DFT results

Task: estimate the GGA-PBE result for HfMoN2 (space group P-6m2) (-2% biaxial strain in the (0001) plane).
Answer: electronic density of states near the Fermi level (within about 0.2 eV) 0.551 states/eV per atom, strain energy 13.33 meV per atom and average of the two in-plane principal stresses (tension taken as positive) -9.586 GPa

Q: What does GGA-PBE give for TaCrC2 (space group P-6m2) (at 20 GPa)?
A: The electronic density of states near the Fermi level (within about 0.2 eV) is 0.623 states/eV per atom and the average Fermi velocity is 3.790 10⁵ m/s.

Task: estimate the LDA result for PbBe2Ge2 (space group P4/nmm) (remark: doubtful).
Answer: electronic density of states near the Fermi level (within about 0.2 eV) 0.219 states/eV per atom

Task: estimate the GGA-PBEsol result for trigonal RuCoNiSi$_6$ (ruthenium cobalt nickel silicide) (space group No. 156) (under biaxial strain of +0.75% in the (0001) plane).
Answer: electronic density of states near the Fermi level (within about 0.2 eV) 0.330 states/eV per atom